* AlNiBa₂ in R3m, No. 160: r2SCAN electronic density of states near the Fermi level (within about 0.2 eV) 1.105 states/eV per atom, avg. Fermi velocity vF 2.746 10⁵ m/s
* Mg₃Ir₄Fe in P4/mmm, No. 123: WC electronic density of states near the Fermi level (within about 0.2 eV) 0.685 states/eV per atom, degree of spin polarisation around EF 40.33 %, largest local magnetic moment (spin contribution) 2.776 Bohr magnetons
* Ni₃Pu in Pm3̄m, No. 221: HSE12s (remark: doubtful) electronic density of states near the Fermi level (within about 0.2 eV) 1.313 states/eV per atom, degree of spin polarisation around EF 89.08 %, largest local magnetic moment (spin contribution) 4.638 Bohr magnetons
* TaS₂ in R3̄m, No. 166: MN12-L electronic density of states near the Fermi level (within about 0.2 eV) 0.495 states/eV per atom, avg. Fermi velocity vF 5.358 10⁵ m/s
* TaNTe in P4/nmm, No. 129, on the lattice of UNTe: LDA (remark: doubtful: it relaxed to a cell whose proportions differ from the given one's by over 8%) electronic density of states near the Fermi level (within about 0.2 eV) 0.458 states/eV per atom
* PtCu₅TaTi in Pmm2, No. 25, -1.2% biaxial strain in the (001) plane: r2SCAN electronic density of states near the Fermi level (within about 0.2 eV) 0.647 states/eV per atom, energy difference ΔE with respect to the unstrained lattice 2.829 meV/atom, mean in-plane normal stress in the tension-positive convention -2.777 GPa
* Cu₄Pt₅Ni in P4/mmm, No. 123: r2SCAN electronic density of states near the Fermi level (within about 0.2 eV) 0.794 states/eV per atom, degree of spin polarisation around EF -23.28 %, Hill shear modulus 73.85 GPa, modulus of elasticity (Hill average) 199.1 GPa, elastic stiffness constant C11 341.2 GPa, elastic stiffness constant C12 150.3 GPa
* NiCoV₂Si₂ in P4̄m2, No. 115, +0.5% biaxial strain in the (001) plane: AM05 electronic density of states near the Fermi level (within about 0.2 eV) 1.078 states/eV per atom, largest local magnetic moment (spin contribution) 0.001 Bohr magnetons
* Sn₄Fe in P4/mcc, No. 124: N12 (remark: doubtful) electronic density of states near the Fermi level (within about 0.2 eV) 0.464 states/eV per atom
* CoSc in Cmcm, No. 63: PBEsol electronic density of states near the Fermi level (within about 0.2 eV) 0.839 states/eV per atom, avg. Fermi velocity vF 1.664 10⁵ m/s
* post-perovskite Fe₂O₃ in Cmcm, No. 63: PBEsol electronic density of states near the Fermi level (within about 0.2 eV) 0.852 states/eV per atom, degree of spin polarisation around EF -90.01 %, largest local magnetic moment (spin contribution) 3.713 Bohr magnetons [measured: Fe2O3 (α, corundum, R-3c): ordered moment = 5 μB (for Fe, approximate, neutron diffraction)]
* Ni₄Os in Immm, No. 71: PBEsol (remark: doubtful: the average over energy may be far from the value at the Fermi level itself, and can even change the other way) electronic density of states near the Fermi level (within about 0.2 eV) 1.202 states/eV per atom